First-principles data

Calculations on cubic copper(I) nitride with HSE yield a calculated smallest valence-to-conduction band gap at the same k-point of 1.639 eV. In the lab, Cu3N (Pm-3m) shows a smallest direct gap of 2.21 eV (film, deposited in pure N2 at 3.5 Pa, Tauc plot). With BEEF-vdW, we obtain for Ir5NiGe4 (Pm) (on the lattice of Co5NiGe4) a DOS near EF (about ±0.2 eV) of 0.619 states/eV per atom. With GGA-PBEsol, we obtain for SnRb2BrI3 (I4mm) a formation energy per atom of -1.27 eV/atom. With r²SCAN, we obtain for K3TaSeTe3 (R3m) a lowest optical-branch frequency at the BZ center (negative for an imaginary mode) of 46.65 cm^-1. Calculations on Gd6GeTe3Se2 (C2/m) with MACE-MPA-0 (machine-learned potential) (remark: not the ground state) yield a lowest optical-branch frequency at the BZ center (negative for an imaginary mode) of 57.74 cm^-1. Calculations on Zn3Mg2S2Te3 (R3m) (ε_[1-100] = -3%, uniaxial) with r²SCAN yield a calculated Eg of 0.99 eV. With GGA-PBEsol, we obtain for Ta3W (Immm) a polycrystalline shear wave velocity of 2.126 km/s and a θD from the mean sound velocity of 276.1 K. Calculations on Ca2CuF8 (C2/m) (+3% biaxial strain in the (010) plane) with PBEsol+DMFT yield a maximum dynamically screened moment of a d shell in the paramagnetic state of 0.875 μB, a largest instantaneous d-shell magnetic moment of 1.282 μB and a ratio of the quasiparticle effective mass to the band mass of 3.260. With MACE-MPA-0 (machine-learned potential), we obtain for Ti4Zr2VNbAs4 (Amm2) a formation energy per atom of -0.76 eV/atom. With PET-OMAD-S (machine-learned potential), we obtain for AlCuZr (P-62m) a polycrystalline shear modulus in the Voigt-Reuss-Hill approximation of 66.24 GPa, an isotropic Young's modulus in the Voigt–Reuss–Hill (VRH) scheme of 167.2 GPa, a C11 of 194.9 GPa, a C12 of 67.05 GPa, a C13 of 91.41 GPa and a C33 of 166.6 GPa. With HSE, we obtain for Mo5Ti3 (P4/mmm) a formation energy per atom of -0.08 eV/atom. With MACE-MPA-0 (machine-learned potential), we obtain for RhLi3O4 (I4/mmm) (remark: without LO-TO splitting) a highest optical phonon frequency at Γ of 724 cm^-1.